With r2SCAN, we obtain for Ti4MoIr3 (No. 139) an rms electron speed at EF of 0.40 ×10⁶ m/s, a logarithmic average phonon frequency ω_log of 15 meV, a ħω̄_2 of 20 meV, a λ⟨(ħω)²⟩ of 190 meV², a phonon energy at which the cumulative electron-phonon coupling λ(ω) reaches half its total of 13 meV and a highest phonon energy ħω_max of 44 meV. Calculations on Zr5C4N (R-3m) with r2SCAN yield an rms electron speed at EF of 0.66 ×10⁶ m/s, a logarithmic average phonon frequency ω_log of 41 meV, a ħω̄_2 of 51 meV, a λ⟨(ħω)²⟩ of 950 meV², a phonon energy at which the cumulative electron-phonon coupling λ(ω) reaches half its total of 54 meV and a highest phonon energy ħω_max of 84 meV. With r2SCAN, we obtain for ordered BaMg2.5Zn2.5 (No. 47) an rms electron speed at EF of 0.60 ×10⁶ m/s, a logarithmic average phonon frequency ω_log of 11 meV, a ħω̄_2 of 15 meV, a λ⟨(ħω)²⟩ of 110 meV², a phonon energy at which the cumulative electron-phonon coupling λ(ω) reaches half its total of 10 meV and a highest phonon energy ħω_max of 34 meV. Calculations on Ta2Ge (No. 140) with PBEsol with spin–orbit coupling yield an rms electron speed at EF of 0.28 ×10⁶ m/s, a logarithmic average phonon frequency ω_log of 13 meV, a ħω̄_2 of 15 meV, a λ⟨(ħω)²⟩ of 110 meV², a phonon energy at which the cumulative electron-phonon coupling λ(ω) reaches half its total of 13 meV and a highest phonon energy ħω_max of 38 meV. With r2SCAN, we obtain for CsCl-type YMg an rms electron speed at EF of 0.39 ×10⁶ m/s, a logarithmic average phonon frequency ω_log of 14 meV, a ħω̄_2 of 18 meV, a λ⟨(ħω)²⟩ of 120 meV², a phonon energy at which the cumulative electron-phonon coupling λ(ω) reaches half its total of 12 meV and a highest phonon energy ħω_max of 28 meV. Calculations on Ti3P-type Nb3Si (No. 86) with PBEsol yield an rms electron speed at EF of 0.22 ×10⁶ m/s, a logarithmic average phonon frequency ω_log of 18 meV, a ħω̄_2 of 21 meV, a λ⟨(ħω)²⟩ of 180 meV², a phonon energy at which the cumulative electron-phonon coupling λ(ω) reaches half its total of 18 meV and a highest phonon energy ħω_max of 52 meV. Calculations on LaAuSb2 (No. 129) with PBEsol with spin–orbit coupling yield an rms electron speed at EF of 0.60 ×10⁶ m/s, a logarithmic average phonon frequency ω_log of 9.2 meV, a ħω̄_2 of 12 meV, a λ⟨(ħω)²⟩ of 64 meV², a phonon energy at which the cumulative electron-phonon coupling λ(ω) reaches half its total of 11 meV and a highest phonon energy ħω_max of 20 meV. Calculations on BaPt2Ga4 (No. 71) with r2SCAN yield an rms electron speed at EF of 0.76 ×10⁶ m/s, a logarithmic average phonon frequency ω_log of 12 meV, a ħω̄_2 of 15 meV, a λ⟨(ħω)²⟩ of 89 meV², a phonon energy at which the cumulative electron-phonon coupling λ(ω) reaches half its total of 12 meV and a highest phonon energy ħω_max of 26 meV. Calculations on TiNiAs (Pnma) with r2SCAN yield an rms electron speed at EF of 0.19 ×10⁶ m/s, a logarithmic average phonon frequency ω_log of 18 meV, a ħω̄_2 of 21 meV, a λ⟨(ħω)²⟩ of 190 meV², a phonon energy at which the cumulative electron-phonon coupling λ(ω) reaches half its total of 18 meV and a highest phonon energy ħω_max of 38 meV. With PBEsol with spin–orbit coupling, we obtain for PdSbSe (No. 198) an rms electron speed at EF of 0.43 ×10⁶ m/s, a logarithmic average phonon frequency ω_log of 13 meV, a ħω̄_2 of 16 meV, a λ⟨(ħω)²⟩ of 93 meV², a phonon energy at which the cumulative electron-phonon coupling λ(ω) reaches half its total of 14 meV and a highest phonon energy ħω_max of 24 meV. With r2SCAN, we obtain for SmAuSb2 (No. 129) an rms electron speed at EF of 0.79 ×10⁶ m/s, a logarithmic average phonon frequency ω_log of 9.3 meV, a ħω̄_2 of 12 meV, a λ⟨(ħω)²⟩ of 66 meV², a phonon energy at which the cumulative electron-phonon coupling λ(ω) reaches half its total of 11 meV and a highest phonon energy ħω_max of 19 meV. Calculations on Nb4Co4Si7 (No. 139) with r2SCAN yield an rms electron speed at EF of 0.24 ×10⁶ m/s, a logarithmic average phonon frequency ω_log of 26 meV, a ħω̄_2 of 29 meV, a λ⟨(ħω)²⟩ of 300 meV², a phonon energy at which the cumulative electron-phonon coupling λ(ω) reaches half its total of 23 meV and a highest phonon energy ħω_max of 58 meV. With r2SCAN, we obtain for Ti8AlC4 (I4/m) an rms electron speed at EF of 0.25 ×10⁶ m/s, a logarithmic average phonon frequency ω_log of 31 meV, a ħω̄_2 of 39 meV, a λ⟨(ħω)²⟩ of 550 meV², a phonon energy at which the cumulative electron-phonon coupling λ(ω) reaches half its total of 30 meV and a highest phonon energy ħω_max of 84 meV. Calculations on HoNiGe3 (No. 65) with r2SCAN yield an rms electron speed at EF of 0.71 ×10⁶ m/s, a logarithmic average phonon frequency ω_log of 12 meV, a ħω̄_2 of 15 meV, a λ⟨(ħω)²⟩ of 100 meV², a phonon energy at which the cumulative electron-phonon coupling λ(ω) reaches half its total of 12 meV and a highest phonon energy ħω_max of 40 meV. With r2SCAN, we obtain for LiRhIn2 (Fm-3m) an rms electron speed at EF of 0.97 ×10⁶ m/s, a logarithmic average phonon frequency ω_log of 12 meV, a ħω̄_2 of 16 meV, a λ⟨(ħω)²⟩ of 96 meV², a phonon energy at which the cumulative electron-phonon coupling λ(ω) reaches half its total of 11 meV and a highest phonon energy ħω_max of 43 meV. Calculations on Y2HfN3 (No. 71) with r2SCAN yield an rms electron speed at EF of 0.91 ×10⁶ m/s, a logarithmic average phonon frequency ω_log of 33 meV, a ħω̄_2 of 43 meV, a λ⟨(ħω)²⟩ of 730 meV², a phonon energy at which the cumulative electron-phonon coupling λ(ω) reaches half its total of 43 meV and a highest phonon energy ħω_max of 72 meV. With r2SCAN, we obtain for π-phase Mg3FeAl9Si5 an rms electron speed at EF of 0.51 ×10⁶ m/s, a logarithmic average phonon frequency ω_log of 21 meV, a ħω̄_2 of 26 meV, a λ⟨(ħω)²⟩ of 310 meV², a phonon energy at which the cumulative electron-phonon coupling λ(ω) reaches half its total of 22 meV and a highest phonon energy ħω_max of 52 meV. With PBEsol with spin–orbit coupling, we obtain for Y3Au2 (No. 127) an rms electron speed at EF of 0.17 ×10⁶ m/s, a logarithmic average phonon frequency ω_log of 8.1 meV, a ħω̄_2 of 11 meV, a λ⟨(ħω)²⟩ of 51 meV², a phonon energy at which the cumulative electron-phonon coupling λ(ω) reaches half its total of 8.9 meV and a highest phonon energy ħω_max of 20 meV. Calculations on CaZn5 (No. 191) with r2SCAN yield an rms electron speed at EF of 0.92 ×10⁶ m/s, a logarithmic average phonon frequency ω_log of 13 meV, a ħω̄_2 of 15 meV, a λ⟨(ħω)²⟩ of 99 meV², a phonon energy at which the cumulative electron-phonon coupling λ(ω) reaches half its total of 12 meV and a highest phonon energy ħω_max of 32 meV. Calculations on ThNiIn (No. 189) with PBEsol with spin–orbit coupling yield an rms electron speed at EF of 0.32 ×10⁶ m/s, a logarithmic average phonon frequency ω_log of 9.7 meV, a ħω̄_2 of 12 meV, a λ⟨(ħω)²⟩ of 56 meV², a phonon energy at which the cumulative electron-phonon coupling λ(ω) reaches half its total of 10 meV and a highest phonon energy ħω_max of 28 meV. With r2SCAN, we obtain for TbNiGe3 (No. 65) an rms electron speed at EF of 0.70 ×10⁶ m/s, a logarithmic average phonon frequency ω_log of 13 meV, a ħω̄_2 of 15 meV, a λ⟨(ħω)²⟩ of 100 meV², a phonon energy at which the cumulative electron-phonon coupling λ(ω) reaches half its total of 12 meV and a highest phonon energy ħω_max of 38 meV. With PBEsol with spin–orbit coupling, we obtain for NiPo (P63/mmc) an rms electron speed at EF of 0.48 ×10⁶ m/s, a logarithmic average phonon frequency ω_log of 12 meV, a ħω̄_2 of 13 meV, a λ⟨(ħω)²⟩ of 76 meV², a phonon energy at which the cumulative electron-phonon coupling λ(ω) reaches half its total of 12 meV and a highest phonon energy ħω_max of 24 meV. With r2SCAN, we obtain for Ti3C2N (Immm) an rms electron speed at EF of 0.67 ×10⁶ m/s, a logarithmic average phonon frequency ω_log of 46 meV, a ħω̄_2 of 54 meV, a λ⟨(ħω)²⟩ of 1100 meV², a phonon energy at which the cumulative electron-phonon coupling λ(ω) reaches half its total of 44 meV and a highest phonon energy ħω_max of 91 meV. Calculations on YIrSi3 (No. 107) with PBEsol with spin–orbit coupling yield an rms electron speed at EF of 0.61 ×10⁶ m/s, a logarithmic average phonon frequency ω_log of 20 meV, a ħω̄_2 of 27 meV, a λ⟨(ħω)²⟩ of 270 meV², a phonon energy at which the cumulative electron-phonon coupling λ(ω) reaches half its total of 17 meV and a highest phonon energy ħω_max of 58 meV.